| formula | system | theory | remark | minimum bond distance r_min(Hf–O) [Å] | distance from Hf to its farthest bonded O neighbor [Å] | surface–adsorbate Hf–O bond length [Å] |
|---|---|---|---|---|---|---|
| hydroxylated m-HfO2(-111) slab with 2.3 singly coordinated and 2.3 bridge-bonded OH groups per nm² of surface | surface Hf atom (bonded to 6 O, and to O of the adsorbate; 1.6 Å below the adsorbate-free surface's top heavy atom) beside the adsorbed product of the step O-H* + O-Hf(OH)3* → (O)2Hf(OH)2* + H2O (earlier: HfCl4 binds at O-H and loses Cl as HCl, then H2O replaces the grafted group's Cl with OH, releasing HCl (three times)), adsorbed at an areal density of 0.76/nm² | r2SCAN+rVV10 | the product may have lower forms | 2.04 | 2.32 | 2.30 |